Simulation summary

Within Meep, on r2SCAN, Pd3AgBi in P21/m is found to have an image contrast of the mask's dense lines of 95.9 % and a best focus (BF) difference between two pitches on the photomask of 8.3 nm. Sc4Ga4O11 in P1 was studied in AMSET without the carriers' screening of phonons (r2SCAN's bands fitted to HSE06's, with spin-orbit coupling), where its relative contribution of polar optical phonons to electron scattering in the pure crystal at 900 K equals 92 %, its AMSET n-type PF_best/PF_worst at 900 K and the optimal doping for the best axis equals 41.1, its maximum n-type power factor along the best axis at 900 K (AMSET) equals 6.9 μW/(cm K²), its electrical conductivity σ calculated with AMSET for 10¹⁹ cm⁻³ electron doping at 900 K equals 3 S/cm and its electron drift mobility μ computed using AMSET at a carrier density of 10¹⁹ cm⁻³ and 900 K equals 2 cm2/V·s. Within r2SCAN's bands fitted to HSE06's (with spin-orbit coupling), Zn2GeS4 in I-42m is found to have a HSE06+SOC band gap of the bands used of 3.59 eV. Hg2BeTe3 in Cc was studied in hybrid DFT (HSE06), where its calculated lowest direct bandgap equals 1.10 eV and its calculated SOC-corrected band gap equals 0.82 eV. Ba2CaOsO6 in Fm-3m was studied in r2SCAN, with independent particles, where its thin-film extinction coefficient (k) at λ = 365 nm equals 1.03 and its optical constant n of the film at a wavelength of 365 nm equals 2.51. Sr3GeBr2 in C2/m (temperature: 300, mass of: Br, mass: 20.0) was studied in Boltzmann equation in r2SCAN, with Br's mass set to 20, where its orientation-averaged phonon thermal conductivity at 300 K from the Boltzmann transport equation using r²SCAN and a modified mass for one element equals 0.62 W/m-K, its largest principal value of the r2SCAN BTE lattice thermal conductivity tensor at 300 K with the mass of one element artificially altered equals 0.76 W/m-K, its κ_lat along the lowest-conductivity axis (T = 300 K, BTE, r²SCAN, mass of one atomic species changed) equals 0.47 W/m-K, its ratio of maximum to minimum directional lattice thermal conductivity at 300 K from the Boltzmann transport equation with r2SCAN and an altered atomic mass for one element equals 1.62, its direction-averaged κ_L at 300 K without isotope scattering (r2SCAN phonon BTE, modified atomic mass for one element) equals 0.62 W/m-K and its r²SCAN BTE mode-averaged phonon linewidth normalized by frequency at 300 K with mass substitution on one element equals 7.70 %. As measured, Mg2Si (Fm-3m) has a static permittivity of 20. Within HSEsol, β-magnesium silicide is found to have a static dielectric constant ε_0 of 20.1. AlAsO3 (aluminum arsenite) in Pnma was studied in DFT (r2SCAN), where its net magnetization equals 0.00 Bohr magnetons per atom. TaMn3Pd12 in I4/mmm was studied in DFT (r2SCAN), where its mean atomic volume equals 15.0 Å3/atom. Li2ZnF4 in C2/m was studied in hybrid DFT (HSE06), where its phonon thermal conductivity along a at 300 K from the BTE with HSE06 force constants equals 3.83 W/m-K, its BTE-calculated LTC along the b axis at 300 K using HSE06 equals 6.31 W/m-K, its lattice thermal conductivity along the c axis at 300 K (BTE, HSE06) equals 4.27 W/m-K, its MFP below which phonons contribute 50% of κ_lat at 300 K (HSE06, BTE) equals 15.1 nm, its HSE06-BTE average κ_lat at 300 K with no isotope scattering equals 4.93 W/m-K and its HSE06-BTE ratio of four-phonon to total scattering for heat-conducting modes at T = 300 K equals 15.2 %. VPtAl in P63/mmc was studied in DFT (r2SCAN), where its site magnetic moment (max.) equals 1.91 μB, its saturation magnetisation μ_0M_s equals 0.00 T, its absolute value of the spin polarization at E_F equals 0.00 % and its energy by which FM order is favored over the best competing order equals -166 meV per magnetic atom. Within r2SCAN+U with the gap of HSE06, with independent particles, AlVO4 (aluminium vanadate) in P-1 is found to have a thin-film extinction coefficient (k) at λ = 365 nm of 0.00 and an optical constant n of the film at a wavelength of 365 nm of 2.15. Within r2SCAN+rVV10, a (2 1 0) slab of cubic cadmium indium sulfide is found to have a surface energy σ of 0.75 J m⁻². Sc3Zr3N4 in C2/m was studied in linear response in r2SCAN, where its λ_e-ph equals 0.48. ThMn2Si2 in I4/mmm was studied in DFT (r2SCAN), where its bulk modulus B equals 106 GPa. Within r2SCAN+rVV10, a (0 0 1) slab of CuIn5Te8 in C2 (remark: may be polar) is found to have a surface energy σ of 0.57 J m⁻².